r2SCAN+D3(BJ) run on CBrN (space group P4/nmm), at 0.5 GPa finished: calculated E_g (direct) = 5.772 eV
SCAN+rVV10 run on Al1 Ga3 S1 Se3 (space group P3m1, No. 156), -1.5% biaxial strain in the (0001) plane finished: calculated E_g (direct) = 2.025 eV
DFT (PBEsol) run on cadmium lead sulfide CdPb4S5 (space group I4/mmm, No. 139), +2% uniaxial strain along [100], other dimensions held finished: calculated E_g (direct) = 0.605 eV
rVV10 run on MgPb3S2Se2 (space group R-3m) finished: calculated E_g (direct) = 0.578 eV